Simulation summary

crystal & space group & case & theory & remark & result \\
\hline
Bi$_2$Sb$_4$Se$_3$Te$_6$ & Cm, #8 & 2D sheet, 1-layer & PET-MAD-S 1.6+D3(BJ) (machine-learned potential) & - & formation energy per atom -0.2 eV/atom \\
Ca5LaAg4Ga2 & P4/mmm & middle pair & GGA-PBEsol & doubtful & pairwise interaction energy ΔE$_{int}$ (positive = repulsive) -0.035 eV \\